Calculated properties

chalcopyrite CuAlS2 [I-42d, tetragonal] by DD-r²SCANH with spin-orbit coupling => calculated bandgap 3.5 eV; vs measured: band gap 3.49 eV (chalcopyrite, direct)
ThOsTe [F-43m, cubic] by r²SCAN => calculated bandgap 0.0 eV